Calculated properties

| compound | system | theory | remark | result |
|---|---|---|---|---|
| Σ27 (552)[1-10] symmetric tilt grain boundary in bcc Nb | - | DFT (r2SCAN) | this method missed its lab check | excess energy of the grain boundary per unit area 1.224 J/m^2; excess volume per unit area 0.13 Å |
| V_Si near the fully strained Si0.5Ge0.5/Si(001) heterointerface | 2.0 Å on the Si side of interface 1, site bonded to 4 Si atoms | hybrid DFT (HSE06) | one site in one model; a nearby site is lower; a lower state of another sort isn't counted; this method missed its lab check | effective Hubbard correlation energy U of the defect at charge +1 0.12 eV; effective Hubbard correlation energy U of the defect at charge 0 0.52 eV; effective Hubbard correlation energy U of the defect at charge -1 -0.03 eV |